Computed values

| Formula | Symmetry | Case | Functional | Remark | Smallest-magnitude principal value of the ²⁹Si hyperfine tensor [MHz] | Middle principal silicon-29 HFC value by magnitude [MHz] | ²⁹Si A-tensor eigenvalue of greatest magnitude [MHz] |
|---|---|---|---|---|---|---|---|
| Si | - | interstitial Nb (Nbᵢ), charge +1, spin 1, about C3v symmetry, nucleus: Si with 4 Si at 2.33 to 2.44 Å and 1 Nb at 2.49 Å, 2.49 Å from the atom with the most spin, mean of 3 alike | HSE06 | sensitive to the k-mesh; the isotropic part lacks core polarization | 14.6 | 15.9 | 17.7 |
| 3C-SiC | F4̄3m | C interstitial (Cᵢ), 3C polytype, charge +1, spin 1/2, about D2 symmetry, nucleus: Si with 4 C at 1.86 to 1.89 Å, 4.4 Å from the atom with the most spin, mean of 4 alike | HSE06 | the isotropic part lacks core polarization | -12.5 | -12.8 | -17.3 |